DFT results

Formula & Symmetry & System & Theory & Remark & Result \\
\hline
Nb2CoIr & Pmn21 & -4.5% biaxial strain in the (010) plane, other dimensions held & PET-MAD-S 1.6 (machine-learned potential) & doubtful: it relaxed to a cell whose proportions differ from the given one's by over 8% & ΔE vs. the undeformed cell 105.9 meV per atom; ⟨σ$_∥$⟩ (tension positive) -26.59 GPa \\
InSb & Pmna & -3% uniaxial strain along [001] & PET-MAD-S 1.6 (machine-learned potential) & - & ΔE vs. the undeformed cell 6.270 meV per atom; σ (uniaxial, tension positive) -2.526 GPa \\
YbLa$_2$O$_4$I & P4/mmm, no. 123 & biaxially strained by +1% in the (001) plane & DFT (PBEsol) & 4f levels left out & ΔE vs. the undeformed cell 2.108 meV per atom; ⟨σ$_∥$⟩ (tension positive) 1.919 GPa \\
In$_3$AlP$_3$As & P3m1, no. 156 & -2.25% biaxial strain parallel to (0001), zero out-of-plane strain & GFN1-xTB (tight binding) & - & ΔE vs. the undeformed cell 12.18 meV per atom; ⟨σ$_∥$⟩ (tension positive) -3.578 GPa \\
Ir$_2$Rh$_4$Al$_3$Ga$_3$ & Pmmm, no. 47 & [100] axis strained uniaxially by +2.4% & HSE06 hybrid DFT & - & ΔE vs. the undeformed cell 5.710 meV per atom; σ (uniaxial, tension positive) 4.232 GPa \\
Mn$_3$CoFe$_6$Ni$_6$ & I4mm, no. 107 & [001] axis strained uniaxially by +1.5% & MACE-MPA-0 (machine-learned potential) & - & ΔE vs. the undeformed cell 1.122 meV per atom; σ (uniaxial, tension positive) 2.105 GPa \\
ScGa$_2$AlN$_4$ & Pm, no. 6 & +4.5% shear, axes [100] and [010] & PET-OMat-S (machine-learned potential) & - & ΔE vs. the undeformed cell 6.141 meV per atom; σ$_{shear}$ 3.542 GPa \\
Hf$_2$N$_2$Se & P6$_3$/mmc, no. 194 & biaxially strained by -1.6% in the (0001) plane & PET-OMat-S (machine-learned potential) & - & ΔE vs. the undeformed cell 8.317 meV per atom; ⟨σ$_∥$⟩ (tension positive) -5.691 GPa \\
MgTiAg4 & Cmmm & +1.5% uniaxial strain along [100] & EAM (force field) & - & ΔE vs. the undeformed cell 0.832 meV per atom; σ (uniaxial, tension positive) 1.008 GPa \\
ordered Sn$_{0.5}$Si$_{0.375}$Ge$_{0.125}$ & P3m1, no. 156 & biaxially strained by -0.75% in the (0001) plane & r2SCAN meta-GGA & - & ΔE vs. the undeformed cell 1.548 meV per atom; ⟨σ$_∥$⟩ (tension positive) -1.143 GPa \\
L10 NiPt & P4/mmm, no. 123 & biaxially strained by +1.2% in the (100) plane & DFT-LDA & doubtful & ΔE vs. the undeformed cell 4.663 meV per atom; ⟨σ$_∥$⟩ (tension positive) 5.093 GPa \\
Ni$_2$Au$_3$CuSn$_6$ & P-31m, no. 162 & biaxially strained by +1% in the (0001) plane & r2SCAN meta-GGA & - & ΔE vs. the undeformed cell 1.782 meV per atom; ⟨σ$_∥$⟩ (tension positive) 1.590 GPa \\
Mg2RhCuO6 & R3 & +3% uniaxial strain along [11-20] & DFT (PBEsol) & - & ΔE vs. the undeformed cell 4.806 meV per atom; σ (uniaxial, tension positive) 5.335 GPa \\
MoCo$_4$Al$_5$ & P4/mmm, no. 123 & biaxially strained by -2.4% in the (001) plane & r2SCAN meta-GGA & doubtful & ΔE vs. the undeformed cell 5.981 meV per atom \\
Ta$_2$W$_3$ & R-3m, no. 166 & [0001] axis strained uniaxially by -1.5% & EAM (force field) & - & ΔE vs. the undeformed cell 4.004 meV per atom; σ (uniaxial, tension positive) -5.252 GPa \\
Al$_4$ZrTi$_2$O$_{12}$ & R-3, no. 148 & ε = +3% along [11-20], all other strain components zero & rigid-ion Morse (force field) & - & ΔE vs. the undeformed cell 10.89 meV per atom; σ (uniaxial, tension positive) 11.54 GPa \\
WMo$_3$S$_4$Te$_4$ & P-6m2, no. 187 & +1.5% shear, axes [11-20] and [1-100] & r2SCAN+D3(BJ) & - & ΔE vs. the undeformed cell 0.562 meV per atom; σ$_{shear}$ 0.744 GPa \\
KMnVF$_6$ & P312, no. 149 & -3% biaxial strain parallel to (0001), zero out-of-plane strain & CHGNet 0.3.0 (machine-learned potential) & - & ΔE vs. the undeformed cell 7.541 meV per atom; ⟨σ$_∥$⟩ (tension positive) -2.645 GPa \\
Ti3InN & Pm-3m & +1.2% biaxial strain in the (111) plane & DFT (PBEsol) & - & ΔE vs. the undeformed cell 2.373 meV per atom; ⟨σ$_∥$⟩ (tension positive) 2.472 GPa \\
In$_6$P$_4$AsSb & P3m1, no. 156 & -3% biaxial strain parallel to (0001), zero out-of-plane strain & PET-MAD-S 1.6 (machine-learned potential) & - & ΔE vs. the undeformed cell 23.08 meV per atom; ⟨σ$_∥$⟩ (tension positive) -4.769 GPa \\
B20 chromium monosilicide & - & biaxially strained by +3% in the (110) plane & DFT (PBEsol) & - & ΔE vs. the undeformed cell 27.57 meV per atom; ⟨σ$_∥$⟩ (tension positive) 11.81 GPa \\
Cu2O & Imma & -0.5% biaxial strain in the (010) plane & PET-MAD-S 1.6 (machine-learned potential) & doubtful: it relaxed to a cell whose proportions differ from the given one's by over 8% & ΔE vs. the undeformed cell 0.284 meV per atom; ⟨σ$_∥$⟩ (tension positive) -0.502 GPa \\
LaAsO$_4$ (lanthanum orthoarsenate) & I4$_1$/amd, no. 141 & -3% biaxial strain parallel to (001), zero out-of-plane strain & HSE06 hybrid DFT & doubtful: two programs disagree under PBEsol & ΔE vs. the undeformed cell 23.11 meV per atom \\
ordered Bi$_2$Se$_{1.5}$Te$_{1.5}$ & R3m, no. 160 & [11-20] axis strained uniaxially by +2.4% & rev-vdW-DF2 & - & ΔE vs. the undeformed cell 2.873 meV per atom; σ (uniaxial, tension positive) 1.200 GPa \\
hunchunite (Au$_2$Pb) & - & biaxially strained by -0.5% in the (001) plane & DFT (PBEsol) & - & ΔE vs. the undeformed cell 0.441 meV per atom; ⟨σ$_∥$⟩ (tension positive) -0.660 GPa \\
BeHg$_4$Te$_5$ & I-4, no. 82 & +2.4% biaxial strain parallel to (001), zero out-of-plane strain & optPBE-vdW & - & ΔE vs. the undeformed cell 8.798 meV per atom; ⟨σ$_∥$⟩ (tension positive) 1.647 GPa \\
La8P3NS3 & R-3m & +1% biaxial strain in the (10-10) plane & PET-OMat-S (machine-learned potential) & - & ΔE vs. the undeformed cell 2.413 meV per atom; ⟨σ$_∥$⟩ (tension positive) 1.352 GPa \\
rhombohedral Ba$_2$BiTaO$_6$ & - & +1.2% shear, axes [1-100] and [0001] & DFT (PBEsol) & - & ΔE vs. the undeformed cell -0.137 meV per atom; σ$_{shear}$ 0.189 GPa \\
TlInCl$_6$ & C2, no. 5 & biaxially strained by -2.4% in the (001) plane & r2SCAN+D3(BJ) & - & ΔE vs. the undeformed cell 6.034 meV per atom; ⟨σ$_∥$⟩ (tension positive) -1.360 GPa \\
Mg2Sc2Li & I4/mmm & +3% biaxial strain in the (100) plane, other dimensions held & r2SCAN meta-GGA & - & ΔE vs. the undeformed cell 11.12 meV per atom; ⟨σ$_∥$⟩ (tension positive) 2.667 GPa \\
SnCd$_3$STe$_3$ & P3m1, no. 156 & biaxially strained by -0.8% in the (11-20) plane & SevenNet-0 (machine-learned potential) & - & ΔE vs. the undeformed cell 0.367 meV per atom; ⟨σ$_∥$⟩ (tension positive) -0.211 GPa \\
Ga5Al2As5Sb2 & R3m & +4.5% uniaxial strain along [0001] & SG4 & - & ΔE vs. the undeformed cell 16.64 meV per atom; σ (uniaxial, tension positive) 4.921 GPa \\